DFT results

At the DFT-PBE level, Be$_2$CaGe$_2$ (#129) shows an E$_{form}$ of -0.26 eV per atom. At the DFT-PBE level, rock-salt InP (Fm-3m) (remark: doubtful) shows a density of states within about 0.4 eV of the Fermi energy of 0.506 states/eV per atom. At the PBE+D3(BJ) level, a 2D sheet of MoNbSe$_4$ (#8) (1 layer) shows a cleavage energy of 0.64 J m-2. At the revPBE level, CoMnNiPd(110) (#25) (6.4 Å film) shows a net magnetization of 1.65 Bohr magnetons per atom. According to HSE06@PBE, lonsdaleite (C) (#194) has a computed E$_g$ (direct) of 6.267 eV. In experiments on C (diamond), the smallest direct gap is 7.3 eV (E0' transition). According to DFT-PBEsol, the (100) surface of SrSnP (P4/nmm) (8.6 Å film) has a ⟨d$_{NN}$⟩ of 2.623 Å, a film thickness (nucleus to nucleus) of 6.428 Å and a shortest interatomic distance d$_{min}$ of 2.397 Å. According to PET-OMAD-S (machine-learned potential), GaInSb$_2$ (#156) has a VRH shear modulus G of 21.20 GPa, a Young's modulus (Voigt–Reuss–Hill average) of 54.78 GPa, an elastic tensor component C$_{11}$ of 71.68 GPa, an elastic tensor component C$_{12}$ of 32.04 GPa, an elastic tensor component C$_{13}$ of 24.40 GPa and an elastic tensor component C$_{33}$ of 90.07 GPa. According to DFT-PBE, TiAu2 (I4/mmm) (under -0.8% of biaxial strain in the (001) plane) has a density of states within about 0.4 eV of the Fermi energy of 0.625 states/eV per atom, a spin polarization near the Fermi level of 23.96 % and a highest spin moment of any atom of 0.260 μB. According to PET-OMAD-S (machine-learned potential), C$_3$Hf$_2$Ta (#71) has a VRH shear modulus G of 172.5 GPa, a Young's modulus (Voigt–Reuss–Hill average) of 422.9 GPa, a Voigt-Reuss-Hill Poisson ratio ν$_{VRH}$ of 0.226, a polycrystalline longitudinal sound velocity of 5.997 km s⁻¹, a S-wave velocity of the polycrystalline material of 3.568 km s⁻¹ and a Debye temperature (elastic) of 517.7 K. At the DFT (LDA) level, Ge$_2$PbS$_2$Se$_2$Sn (#6) (remark: doubtful: it includes the strain energy of another functional's geometry) shows a mixing energy relative to SnPbGe$_2$Se$_4$ and SnPbGe$_2$S$_4$ in the Pm structure of -10.38 meV atom⁻¹. At the DFT-PBE level, $\mathrm{N_{O}}$ in O$_3$PbSi (#221) (1 in 24) shows a substitutional energy of 4.38 eV. According to DFT-PBE, EuO$_2$Sr(110) (#123) (7.7 Å film) has a vacuum work function of 2.09 eV.